Calculated properties

| Crystal | Space group | System | Theory | Remark | Surface energy per unit area [J m-2] |
|---|---|---|---|---|---|
| TaTi | No. 65 | (100)-oriented surface, 9.3 Å slab | HSE06 | doubtful: it includes the strain energy of another functional's geometry | 2.28 |
| wolframite InTaO4 | P2/c | (001) surface, 5.2 Å film | PBEsol | - | 1.31 |
| Cu8P | No. 139 | (100)-oriented surface, 15.1 Å slab | HSE06 | doubtful: it includes the strain energy of another functional's geometry | 1.34 |
| AuMg2BaSi | No. 107 | (100)-oriented surface, 9.1 Å slab | rMS-RPBEl | doubtful: it includes the strain energy of another functional's geometry | 0.82 |
| YLaPS | No. 160 | (11-20)-oriented surface, 4.0 Å slab | r2SCAN+D3(BJ)+SOC | doubtful: it includes the strain energy of another functional's geometry | 1.32 |
| Ni2Cu | I41/amd | (001) surface, 10.5 Å film | r2SCAN+rVV10 | doubtful: it includes the strain energy of another functional's geometry | 2.44 |
| ordered Ba2Si0.5Ge0.5 | No. 166 | (11-20)-oriented surface, 8.3 Å slab | SevenNet-l3i5 (machine-learned potential) | - | 0.20 |
| PbPdLa | No. 189 | (10-10)-oriented surface, 13.4 Å slab | PBEsol | - | 1.10 |
| MgRbSb | No. 129 | (100)-oriented surface, 17.0 Å slab | r2SCAN | - | 0.45 |
| ordered Sc0.6In0.2Ga0.2N | No. 44 | (010)-oriented surface, 4.5 Å slab | r2SCAN+rVV10 | - | 1.27 |
| tin monocarbide | No. 166 | (11-20)-oriented surface, 5.3 Å slab | PBEsol | - | 0.68 |
| GaZnCa6 | No. 139 | (100)-oriented surface, 7.8 Å slab | MACE-MPA-0 (machine-learned potential) | - | 0.51 |
| lithium platinate | No. 12 | (010)-oriented surface, 13.5 Å slab | r2SCAN+rVV10 | - | 3.30 |
| LiCrSe2 | P-3m1 | (10-10) surface, 9.5 Å film | r2SCAN | - | 0.72 |
| Ca2Pt2Cd | Immm | (010) surface, 8.7 Å film | r2SCAN | - | 1.09 |
| SnCa4P | No. 123 | (101)-oriented surface, 8.2 Å slab | LDA | doubtful: it includes the strain energy of another functional's geometry | 0.59 |